Calculated properties

compound, method, remark, result
amorphous Sb31Ge28Te26Se15, r2SCAN with HSE06's shift, "a learned potential made the glass; this method failed a lab check: Tauc gap, between like materials", computed Tauc gap 0.499 eV
amorphous Ga11Sb7Se82, r2SCAN with HSE06's shift, -, computed Tauc gap 1.371 eV; refractive index (1550 nm) 2.785
a-GaSeS (atomic ratio Ga:Se:S = 12:53:35), r2SCAN with HSE06's shift, -, computed Tauc gap 1.647 eV
a-Sn20.2Zn8.3Si7.6O63.9, r2SCAN with HSE06's shift, a learned potential made the glass, computed Tauc gap 2.621 eV
amorphous Si67La26Al7 oxide, r2SCAN+U with HSE06's shift, a learned potential made the glass, computed Tauc gap 6.407 eV; refractive index (633 nm) 1.654
a-Si36.3La2.3O31.9N29.5, r2SCAN+U with HSE06's shift, a learned potential made the glass, computed Tauc gap 4.990 eV; refractive index (633 nm) 1.796
a-InSbTe (atomic ratio In:Sb:Te = 14:10:76), r2SCAN with HSE06's shift, -, computed Tauc gap 0.831 eV; refractive index (1550 nm) 4.109
a-GaTeSe (atomic ratio Ga:Te:Se = 23:7:70), r2SCAN with HSE06's shift, -, computed Tauc gap 1.294 eV
amorphous Ge30Sn9Te61, r2SCAN with HSE06's shift, "a learned potential made the glass; this method failed a lab check: Tauc gap, between like materials", computed Tauc gap 0.316 eV
a-GeSbTeSe (atomic ratio Ge:Sb:Te:Se = 7:53:13:27), r2SCAN with HSE06's shift, "a learned potential made the glass; this method failed a lab check: Tauc gap, between like materials", computed Tauc gap 0.526 eV
a-GaTe9, r2SCAN with HSE06's shift, -, computed Tauc gap 0.733 eV
a-SbS (atomic ratio Sb:S = 57:43), r2SCAN with HSE06's shift, "a learned potential made the glass; this method failed a lab check: Tauc gap, between like materials", computed Tauc gap 0.858 eV
a-Si27.9La6.5O65.6, r2SCAN+U with HSE06's shift, a learned potential made the glass, computed Tauc gap 6.583 eV; refractive index (633 nm) 1.606
amorphous Si66Al18La16 oxynitride with 59% N, r2SCAN+U with HSE06's shift, a learned potential made the glass, computed Tauc gap 4.399 eV; refractive index (633 nm) 1.944
a-GeSbTeSe (atomic ratio Ge:Sb:Te:Se = 10:55:26:9), r2SCAN with HSE06's shift, "a learned potential made the glass; this method failed a lab check: Tauc gap, between like materials", computed Tauc gap 0.372 eV
amorphous Ge24Sn8Te68, r2SCAN with HSE06's shift, "a learned potential made the glass; this method failed a lab check: Tauc gap, between like materials", computed Tauc gap 0.435 eV
amorphous Sb16Te69Se15, r2SCAN with HSE06's shift, -, computed Tauc gap 0.812 eV; refractive index (1550 nm) 4.252
a-AsSbSeS (atomic ratio As:Sb:Se:S = 11:17:61:11), r2SCAN with HSE06's shift, -, computed Tauc gap 1.590 eV; refractive index (1550 nm) 2.807
a-SbTeSe (atomic ratio Sb:Te:Se = 21:14:65), r2SCAN with HSE06's shift, -, computed Tauc gap 1.252 eV; refractive index (1550 nm) 3.119
a-InSbSe (atomic ratio In:Sb:Se = 7:21:72), r2SCAN with HSE06's shift, -, computed Tauc gap 1.549 eV; refractive index (1550 nm) 2.892
amorphous In11Se50Te39, r2SCAN with HSE06's shift, -, computed Tauc gap 0.971 eV; refractive index (1550 nm) 3.500
a-InGeSe (atomic ratio In:Ge:Se = 14:49:37), r2SCAN with HSE06's shift, "a learned potential made the glass; this method failed a lab check: Tauc gap, between like materials", computed Tauc gap 0.474 eV
amorphous Si88La12 oxide, r2SCAN+U with HSE06's shift, a learned potential made the glass, computed Tauc gap 6.780 eV; refractive index (633 nm) 1.552
a-Si30.5La3.4O66.1, r2SCAN+U with HSE06's shift, a learned potential made the glass, computed Tauc gap 6.755 eV; refractive index (633 nm) 1.531
a-Si24.6Zn5.4Al4.3La1.8O63.8, r2SCAN+U with HSE06's shift, a learned potential made the glass, computed Tauc gap 5.863 eV; refractive index (633 nm) 1.561
a-GaS (atomic ratio Ga:S = 29:71), r2SCAN with HSE06's shift, -, computed Tauc gap 2.379 eV
a-Si22.9La8.7Ca4.7O63.6, r2SCAN+U with HSE06's shift, a learned potential made the glass, computed Tauc gap 6.247 eV; refractive index (633 nm) 1.669
a-Al18.8Si13La6.5O56.7N4.9, r2SCAN+U with HSE06's shift, a learned potential made the glass, computed Tauc gap 5.349 eV; refractive index (633 nm) 1.734
a-SbTeSe (atomic ratio Sb:Te:Se = 17:51:32), r2SCAN with HSE06's shift, -, computed Tauc gap 0.845 eV; refractive index (1550 nm) 4.017